DFT-r2SCAN run on CoCu2O2S2Sr2 (space group I4/mmm, No. 139) finished: distance to the next valence band of its spin = 0.02 eV
r2SCAN+U+rVV10 run on Cl4CsMnTl (space group P21/m, No. 11) finished: formation energy = -1.7 eV/atom
r2SCAN+rVV10 run on C16H8F6O2 (space group P21/c, No. 14) finished: hole mass (along b) = 1.0 m_e
DFT-r2SCAN run on rubidium disilicate (Rb2Si2O5) (space group C2/c, No. 15) finished: nearest neighbours (Si–O) = 1.57 Å, nearest neighbours (Rb–O) = 2.74 Å
DFT-r2SCAN run on Ni2SrZn (space group R-3m, No. 166) finished: nearest neighbours (Ni–Zn) = 2.41 Å, nearest neighbours (Sr–Ni) = 2.86 Å
DFT-r2SCAN run on Co2FeTa2Ti5 (space group P4/mbm, No. 127) finished: field gradient Vzz (Ta) = 10.5 ×10²¹ V/m², field gradient's asymmetry (Ta) = 0.47, quadrupole coupling size (Ta) = 807 MHz, highest NQR line (Ta) = 169 MHz, field gradient Vzz (Fe) = -2.86 ×10²¹ V/m², field gradient's asymmetry (Fe) = 0.00
DFT-r2SCAN run on RbLiSeF6 (space group P312) finished: electron density of states mass = 1.7 m_e, effective density of conduction states at 300 K = 5.6e+19 per cm³, distance to the next conduction band = 0.55 eV, hole mass = 16 m_e, hole density of states mass = 18 m_e, effective density of valence states at 300 K = 1.9e+21 per cm³
DFT-r2SCAN run on Pr3NbO7 (space group Cmcm) finished: nearest neighbours (Nb–O) = 1.99 Å, nearest neighbours (Pr–O) = 2.32 Å
DFT-r2SCAN run on Ba3In2Rh3 (space group Pnma, No. 62) finished: volume = 29 Å³/atom
DFT-r2SCAN run on SnZn (space group P63/mmc, No. 194) finished: reflectance (450 nm) = 81 %, reflectance (550 nm) = 73 %, reflectance (633 nm) = 82 %, reflectance (650 nm) = 83 %
DFT-r2SCAN run on Ba2Sr3Zn2 (space group Cmmm, No. 65) finished: mean Bader basin volume (Ba) = 43.8 Å³, mean Bader basin volume (Sr) = 38.7 Å³, mean Bader basin volume (Zn) = 47.9 Å³
DFT-r2SCAN run on Sc4PtZnGa2 (space group R-3m) finished: calculated band gap with spin-orbit coupling = 0.00 eV